Calculated properties

At the DFT (r2SCAN) level, Li_Cu in L12 PtCu3 (sublattice concentration 1/24) shows a substitution energy E_sub of -0.53 eV. At the DFT-LDA level, Cl_Se (3-fold site) in orthorhombic Sb2Se3 (Pnma) (sublattice concentration 1/24) (remark: doubtful: it includes the strain energy of another functional's geometry) shows a substitution energy E_sub of -0.56 eV. According to DFT (r2SCAN), P_B in MoB3 (R-3m) (sublattice concentration 1/24) has a substitution energy E_sub of 1.94 eV. At the DFT (r2SCAN) level, O_F in RbF2 (I4/mmm) (sublattice concentration 1/16) shows a substitution energy E_sub of 1.58 eV. At the PET-OMat-S (machine-learned potential) level, Ag_Al (site 4 of 4) in Mo3Al8 (C2/m) (sublattice concentration 1/24) shows a substitution energy E_sub of 1.60 eV. According to hybrid DFT (HSE06), Zr_Sc in LaSc2Ga2 (I4/mmm) (sublattice concentration 1/10) has a substitution energy E_sub of 0.41 eV. At the DFT-LDA level, Au_Hg in Cd3HgS3Se (Cm) (sublattice concentration 1/4) (remark: doubtful: it includes the strain energy of another functional's geometry) shows a substitution energy E_sub of 1.45 eV. At the hybrid DFT (HSE06) level, Ta_Ga in hexagonal GaP (sublattice concentration 1/18) (remark: doubtful: it includes the strain energy of another functional's geometry) shows a substitution energy E_sub of 2.11 eV. At the DFT (r2SCAN) level, Sr_Ba in Ba2Pd3Ga4Sn (C222) (sublattice concentration 1/6) shows a substitution energy E_sub of -0.15 eV. According to DFT-LDA, Sb_Te in WMo2S5Te (P3m1) (sublattice concentration 1/7) (remark: doubtful: it includes the strain energy of another functional's geometry) has a substitution energy E_sub of 0.79 eV. According to DFT (r2SCAN), Hf_Sn in NiAs-type PtSn (sublattice concentration 1/16) has a substitution energy E_sub of -0.99 eV. According to r²SCAN+SOC, Ge_Si (3-fold site) in Hf2Ni2Si3 (P2_1/m) (sublattice concentration 1/12) (remark: doubtful: it includes the strain energy of another functional's geometry) has a substitution energy E_sub of 0.52 eV. At the WC level, Cr_V in VWTaC3 (P3m1) (sublattice concentration 1/4) (remark: doubtful: it includes the strain energy of another functional's geometry) shows a substitution energy E_sub of 1.37 eV. At the DFT (r2SCAN) level, Sn_In (next to 2 P and 2 Sb) in In2Ga3P2Sb3 (Cm) (sublattice concentration 1/6) (remark: doubtful) shows a substitution energy E_sub of 0.97 eV. At the PET-MAD-S 1.6 (machine-learned potential) level, Be_Al in V3Al (Pm-3n) (sublattice concentration 1/8) shows a substitution energy E_sub of 0.57 eV. At the DFT (r2SCAN) level, Li substituting for Pd (8-fold site) in Sr2CaPd3Sb4 (C222) (1 in 9) shows a substitution energy E_sub of -0.35 eV. At the DFT (r2SCAN) level, Pt_In (site 1 of 2) in c-In2O3 (sublattice concentration 1/16) shows a substitution energy E_sub of 4.08 eV. At the hybrid DFT (HSE06) level, Ru_Cu in Ba2CuO3 (Immm) (sublattice concentration 1/5) (remark: doubtful: it includes the strain energy of another functional's geometry) shows a substitution energy E_sub of -1.60 eV. At the hybrid DFT (HSE06) level, Ga_Al (site 6 of 6) in PtNiCu2Al6 (P3m1) (sublattice concentration 1/24) shows a substitution energy E_sub of 0.32 eV. At the DFT-LDA level, Ge substituting for Si in ThSi2-type YSi2 (I41/amd) (1 in 20) (remark: doubtful: it includes the strain energy of another functional's geometry) shows a substitution energy E_sub of 0.15 eV. According to MS-B86bl, Zn_Mg in Mg3Co4Si4 (I-43m) (sublattice concentration 1/12) (remark: doubtful: it includes the strain energy of another functional's geometry) has a substitution energy E_sub of 0.75 eV. According to DFT (r2SCAN), P substituting for Se in Pb4SSe2Te (Cmmm) (1 in 8) has a substitution energy E_sub of 2.07 eV. At the hybrid DFT (HSE06) level, substitutional Re on the Sn site in alpha-SnS (1 out of 16) shows a substitution energy E_sub of 3.32 eV. According to r²SCAN+rVV10, Y_Sb in tetradymite-type Sb2SeTe2 (sublattice concentration 1/14) (remark: doubtful: it includes the strain energy of another functional's geometry) has a substitution energy E_sub of -4.16 eV.